First-principles data

compound & space group & case & functional & result \\
\hline
Br6Li2RbSb & R-3 & - & GGA-PBEsol & lattice constant a 6.845 Å; lattice constant c 24.70 Å; density 3.481 g/cm³; mean distance to the nearest neighbour 2.786 Å; shortest distance between two atoms 2.704 Å \\
AgLaO & P4/nmm & Pb-on-Ag substitution, site fraction 1/8 & r²SCAN & lattice constant a 4.054 Å; lattice constant c 7.988 Å; mean distance from the doped site to its 5 nearest neighbours 3.173 Å; change in volume per atom 2.365 % \\
Mo3S3SeTe2 & Cm & - & r2SCAN+D3(BJ) & lattice constant a 5.724 Å; lattice constant b 9.896 Å; lattice constant c 6.862 Å \\
zinc-blende BP & F-43m & In substituting for B, 1 in 27 & r²SCAN & lattice constant a 4.593 Å; mean distance from the doped site to its 4 nearest neighbours 2.308 Å; change in volume per atom 3.775 % \\